Simulation summary

r²SCAN+rVV10 gives C14H12CuN4O4 (P21/c) a second-order elastic constant C11 of 63.2 GPa, a second-order elastic constant C12 of 5.3 GPa, a second-order elastic constant C13 of 38.5 GPa, a second-order elastic constant C22 of 18.6 GPa, a second-order elastic constant C23 of 8.5 GPa and a second-order elastic constant C33 of 36.0 GPa.
r²SCAN+rVV10 gives Sr2SnTe2S2 (P21/m) a second-order elastic constant C46 of -6.4 GPa.
r2SCAN predicts that LaZnB5O10 (P21/c) has a second-order elastic constant C44 of 93.4 GPa, a second-order elastic constant C55 of 88.3 GPa, a second-order elastic constant C66 of 87.0 GPa, a second-order elastic constant C15 of 38.1 GPa, a second-order elastic constant C25 of 3.8 GPa and a second-order elastic constant C35 of 7.6 GPa.
r2SCAN gives Al5 Pd6 Sc1 (Cmmm, #65) a second-order elastic constant C44 of 75.1 GPa, a second-order elastic constant C55 of 77.1 GPa and a second-order elastic constant C66 of 29.6 GPa.
r2SCAN predicts that MgIrGa (I212121) has a second-order elastic constant C11 of 208 GPa, a second-order elastic constant C12 of 65.7 GPa, a second-order elastic constant C13 of 104 GPa, a second-order elastic constant C22 of 297 GPa, a second-order elastic constant C23 of 110 GPa and a second-order elastic constant C33 of 198 GPa.
r2SCAN gives Y4PdS3 (Cmmm) a second-order elastic constant C44 of 36.2 GPa, a second-order elastic constant C55 of 75.8 GPa and a second-order elastic constant C66 of 31.3 GPa.
r2SCAN gives Co1 La1 Sn1 (C2/m, #12) a second-order elastic constant C46 of 5.3 GPa.
r2SCAN predicts that Ag2 Ba1 Mg4 (P42/mnm, #136) has a second-order elastic constant C11 of 50.9 GPa, a second-order elastic constant C12 of 30.6 GPa, a second-order elastic constant C13 of 36.5 GPa, a second-order elastic constant C33 of 58.0 GPa, a second-order elastic constant C44 of 28.8 GPa and a second-order elastic constant C66 of 20.4 GPa.